Computed values

With HSE06 on r2SCAN geometries, we obtain for SiC (polytype 3C, space group F-43m, dopant Be, C-site dopant occupancy 3.12%, concentration 1.5×10²¹ cm⁻³) (periodic array of neutral dopants, at the undoped r2SCAN lattice, site symmetry -42m, no spin-orbit coupling) (remark: not checked against measurements; another form is close in energy, and other methods may prefer it; the valence band edge is ill-defined) a calculated band center of the majority-spin Be p states within the gap relative to E_VBM of 0.17 eV, a calculated lower edge of the majority-spin Be p in-gap level relative to the valence band maximum of 0.17 eV, a calculated top of the spin-majority Be p states within the gap relative to the valence band maximum of 0.17 eV, an occupancy f of the majority-spin gap level with Be p character of 100 % and a percentage of the majority-spin Be p in-gap level residing on the Be atom of 27 %.